First-principles data

r2SCAN+rVV10 gives Cu₂CdHfTe₄ (space group No. 111) a volume per atom of 29.2 Å3/atom. PBE predicts that ScFeCo (space group No. 91) has a crystallographic density Dx of 6.28 g cm⁻³, an energy relative to competing phases of -12 meV atom⁻¹, a cohesive energy of 5.01 eV per atom and a N(EF) of 0.79 per eV per atom.